{"formula": "wurtzite AlN co-doped with Mg (25% of cation sites) and Ta (12.5% of cation sites)", "case": "(0001) layer biaxially strained by 0%, one Al30Mg12Ta6N48 quasirandom cell, no configurational averaging", "xc": "LDA", "remark": "not checked against measurements", "piezoelectrically stiffened longitudinal sound velocity along the c axis [km s⁻¹]": 7.73}
{"formula": "(2×2)-O_fcc/Ir(111) at θ_O = 0.25", "case": "surface Ir atom (bonded to 9 Ir, and to C of the adsorbate; 1.1 Å below the adsorbate-free surface's top heavy atom) beside intact adsorbed hexafluorobutadiene, 0.98 nm⁻² coverage", "xc": "r2SCAN on r2SCAN+rVV10 geometries", "remark": "at best metastable, as a reacted form is lower; a bond of the surface opens", "ground-state Bader charge of Ir [e]": 0.07, "net Bader charge of the core-ionized iridium atom, core-hole charge included [e]": -0.10}
{"formula": "the aqueous equilibrium [Mn(H2O)6]²⁺ + H2PO4⁻ ⇌ [Mn(H2PO4)(H2O)5]⁺ + H2O", "case": "ligand, in any protonation state: phosphate", "xc": "PBE0-D3(BJ)/SMD//B3LYP-D4 with no outer waters", "remark": "the same calculation in ωB97M-V/SMD missed its lab check; the method's mean absolute error on like measurements is 8.8 log units", "binding constant expressed as log10 K at 25 °C": 5.8}
{"formula": "zinc oxide", "case": "substitutional Ti on the Zn site, charge state +2, free-carrier scattering neglected, defect concentration 1 × 10²⁰ cm⁻³, directionally averaged", "xc": "HSE06 (partly with r2SCAN force constants) + T-matrix and Boltzmann transport", "remark": "the same calculation in r2SCAN missed its lab check on dopants that give free carriers; the defect's scattering is probably a little low", "lattice thermal conductivity κL at 300 K including only the force-constant perturbation of the defect [W/mK]": 41.4}
{"formula": "a 2-atom Co cluster on Cu(100)", "case": "lowest form found, unreacted with the surface", "xc": "r2SCAN+rVV10", "remark": "this method missed its lab check; the reference is hcp Co, though this method puts fcc lower", "formation energy per metal atom (reference: bulk metal) [eV]": 1.27}
{"formula": "ZrCl4 adsorbed at a hydroxylated β-Ga2O3(010) surface with 5.8 singly coordinated and 5.8 bridging OH per nm²", "case": "not dissociated, surface concentration 0.73E14 cm-2", "xc": "r2SCAN+rVV10", "remark": "partly dissociated, with a bond stretched by over 18%; at best metastable, as a reacted form is lower in r2SCAN+rVV10", "d_min(Cl_ads-Ga_surf) [angstrom]": 2.51, "d_min(Zr_ads-O_surf) [angstrom]": 2.12, "closest H···Cl hydrogen-bonding contact, surface O-H as donor [angstrom]": 2.19, "largest change in Zr-Cl bond length on adsorption [angstrom]": 0.474}
{"formula": "InGaZnO4 in a low-density amorphous state at 5.24 g/cm³", "case": "Ga atom (bonded to 4 O; 2.94 Å from the defect) at interstitial H (charge -1; as H on metal; nearest metals Zn at 1.6 Å, In at 2.0 Å, Ga at 2.9 Å, Ga at 3.1 Å and In at 3.3 Å)", "xc": "LAK on r2SCAN geometries", "remark": "such values missed their lab check; a learned potential made the glass; usually not the lowest form at this charge", "C_Q (e²qQ/h) of ⁷¹Ga [MHz]": -25.1}
{"formula": "bare Co(0001)", "case": "ordered monolayer of the alkyne C6H10 (R-C≡CH → RCC* + ½ H2, R = butyl), 3.81 molecules per nm², 1 per cell", "xc": "BEEF-vdW on rev-vdW-DF2 geometries", "remark": "this kind of calculation missed its lab check; such changes were mostly too negative", "coating-induced work function change [eV]": -0.99}
{"formula": "amorphous gallium-zinc oxide (1:2 Ga:Zn)", "case": "O atom (bonded to 1 Ga and 3 Zn; 3.12 Å from the defect) at interstitial H (charge +1; as a hydroxyl; nearest metals Zn at 2.5 Å, Zn at 2.7 Å, Zn at 2.8 Å, Ga at 2.8 Å and Ga at 3.1 Å)", "xc": "HSE06 on r2SCAN geometries", "remark": "such values missed their lab check; a learned potential made the glass; includes a lasting rearrangement of the glass", "¹⁷O quadrupole coupling constant (C_Q) [MHz]": -3.49}
{"formula": "amorphous In-Ga-Zn-O (In:Ga:Zn = 1:2:1)", "case": "Ga atom (bonded to 4 O at 1.81 to 1.93 Å), quenched structure 1, no defects", "xc": "LAK on r2SCAN geometries", "remark": "such values missed their lab check; a learned potential made the glass", "C_Q (e²qQ/h) of ⁷¹Ga [MHz]": 16.7}
{"formula": "dimolybdenum nitride", "sg": "I41/amd", "case": "Ni diffusing by the vacancy mechanism, replacing molybdenum, with a molybdenum-site vacancy as its partner", "xc": "PBEsol on r2SCAN geometries", "remark": "not checked against measurements; the host's order may not be its lowest; the perfect host can distort, which makes this less sure; may not be converged with the cell's size", "Eb(solute–vacancy), with Eb > 0 for attraction [eV]": -0.09}
{"formula": "Br–Pt pair (neutral atoms, isolated)", "case": "lowest state found, referenced to the free atoms", "xc": "scalar-relativistic CCSD(T)", "remark": "not checked against measurements; lacks spin-orbit coupling, which matters here", "interaction energy at a separation of 1.8 Å [eV]": 1.220, "interaction energy at a separation of 2 Å [eV]": -2.026, "interaction energy at a separation of 2.2 Å [eV]": -2.928}
{"formula": "clean C54 TiSi2(001) surface", "case": "surface Ti atom (bonded to H and 8 Si; 0.1 Å below the adsorbate-free surface's top heavy atom) beside intact adsorbed acetone, 0.64 nm⁻² coverage", "xc": "r2SCAN ΔSCF on r2SCAN+rVV10 geometries", "remark": "its lab check passed, but had no case like this; the thin slab distorts; the surface is metastable, as it has a lower form", "ΔEB(Ti 2p3/2) relative to the substrate line [eV]": 0.34, "Ti 2p3/2 CLS in the initial-state approximation, relative to the substrate peak [eV]": 0.68, "relaxation contribution to the Ti 2p3/2 chemical shift with respect to the substrate peak [eV]": -0.34}
{"formula": "gaseous NiO", "case": "name: nickel monoxide", "xc": "CCSD(T)//ωB97X-D3(BJ)", "adiabatic ionization energy [eV]": 9.19}
{"formula": "clean (110) surface of molybdenum", "case": "reaction MoOCl4 → MoOCl3* + Cl* at a full inhibitor layer of pyridine (bound by pyridine → C5H4N* + ½ H2; 4.6 per nm²), less one molecule per cell,, supercell area of 1.54 nm²", "xc": "r2SCAN+rVV10", "remark": "not checked against measurements; the inhibitors move aside, over an unknown barrier", "energy change of reaction from isolated reactants to adsorbed products [eV]": -4.09}
{"formula": "amorphous indium-zinc oxide (2:1 In:Zn)", "case": "O atom (bonded to 3 In; 3.81 Å from the defect) at an O vacancy (charge +2; the missing O was bonded to 3 In; nearest metals In at 2.2 Å, In at 2.4 Å, In at 2.6 Å, In at 3.2 Å and Zn at 3.3 Å)", "xc": "r²SCAN", "remark": "not checked against measurements; a learned potential made the glass; without the cell's charged background, about 0.2 eV higher per unit of positive charge; with the core hole its sign may differ", "initial-state chemical shift of the O 1s binding energy from its mean in the defect-free film [eV]": -0.02, "initial-state O 1s core-level binding energy shift relative to the same atom in the defect-free structure [eV]": 0.12}
{"formula": "Si4O5N2 on (001)-oriented Si", "case": "O atom (bonded to 2 Si at 1.63 to 1.65 Å with an angle of 120°; 5.2 Å from the defect's centre; 1.9 Å into the Si from the interface) at interstitial H (charge 0; spin moment 1 μB; 0.4 Å into the Si from the interface) in a stack", "xc": "PBEsol ΔSCF on HSE06 geometries", "remark": "atoms' shifts narrowly missed their lab check; one small model of the interface; the mean of any spin-split line; includes this model's interface dipole", "EB − ⟨EB⟩ for O 1s (average taken inside the amorphous Si4O5N2 without the defect) [eV]": -1.37}
{"formula": "ring opening of Si(OH)2O(SiH2O) (a cluster model for strained SiO2) by H3PO4 in water at the Si–O bond of Si(OH)2-O", "case": "3 extra explicit H2O, [etchant] = 1 M, associative pathway", "xc": "PBE0-D3(BJ)/SMD//B3LYP-D4", "remark": "this method missed its lab check; in ωB97M-V/SMD it lies below a neighboring minimum, so is no barrier from that side; a structure keeps a stray imaginary mode", "relative free energy of the second transition structure (H transfer) at 25 °C, with the sum of the isolated reactants set to zero [kJ/mol]": 3.0}
{"formula": "α-cristobalite SiO2(101) with 4.9 single silanols per nm²", "case": "band of the bend of OH bonded to Si (2 modes per cell) at the reacting site after the step O-H* + Si(nPr)Cl3 → O-SiCl3* + C3H8, 1.6 nm² cell", "xc": "rev-vdW-DF2", "remark": "such values missed their lab check in r2SCAN+rVV10; the product may have lower forms; less sure, as it couples to atoms that were held", "mean harmonic wavenumber weighted by IR intensity [cm⁻¹]": 859}
{"formula": "scandium-doped AlN, rocksalt phase, doping level 25% of cation sites", "case": "fully relaxed Al36Sc12N48 supercell, one special quasi-random structure", "xc": "HSE06 on r2SCAN+rVV10 geometries", "remark": "the same calculation in r2SCAN+rVV10 missed its lab check", "energy difference from the wurtzite phase, E − E_wurtzite [meV per formula unit]": 92.2}
{"formula": "oxygen vacancy in amorphous In–Ga–Zn–O (In:Ga:Zn = 2:1:1)", "case": "171-atom supercell, sample 5", "xc": "r²SCAN", "remark": "a learned potential made the glass; not checked against measurements", "average site energy over all O sites, referenced to the lowest-energy configuration found, q = +2, local relaxation only [eV]": 1.62, "spread (standard deviation) of the site energies over all O sites in charge state +2, each locally relaxed [eV]": 0.69}
{"formula": "amorphous In-Ga-Zn-O (In:Ga:Zn = 1:1:2)", "case": "O atom (bonded to 2 In and 2 Zn; 3.44 Å from the defect) at interstitial H (charge -1; as H on metal; nearest metals Zn at 1.6 Å, Zn at 1.9 Å, Zn at 2.6 Å, Ga at 2.8 Å and Zn at 3.2 Å)", "xc": "r²SCAN", "remark": "such values missed their lab check; a learned potential made the glass; usually not the lowest form at this charge; the sign means little, as η is near 1", "¹⁷O quadrupole coupling constant (C_Q) [MHz]": -1.25, "η (EFG)": 0.96}
{"formula": "aqueous conversion of [Zn(C3H2O4)2(H2O)]²⁻ (trigonal bipyramidal, singlet, ligand bound by 4 carboxyl O) to [Zn(C3H2O4)2]²⁻ (tetrahedral, singlet, ligand bound by 4 carboxyl O)", "case": "balanced by liquid water; ligand, in any protonation state: malonate", "xc": "LC-ωPBE-D3(BJ)/SMD//B3LYP-D4 with no outer waters", "remark": "not checked against measurements", "standard Gibbs energy difference (products − reactants) at 25 °C [kJ/mol]": -8.9}
{"formula": "formation of Ti(CH3)Cl2* and CH3CH(CH2)CH3* from Ti(CH3CH(CH2)CH3)(CH3)Cl2* on the Al-terminated (110) facet of γ-phase TiAl", "xc": "harmonic transition-state theory on RPBE//rev-vdW-DF2", "remark": "the saddle has no imaginary mode on a rigid slab; may include the slab's own magnetism", "decadic logarithm of the forward rate coefficient in s⁻¹ at 200 °C": 8.3, "decadic logarithm of the forward rate coefficient in s⁻¹ at 300 °C": 9.2, "decadic logarithm of the forward rate coefficient in s⁻¹ at 400 °C": 9.9}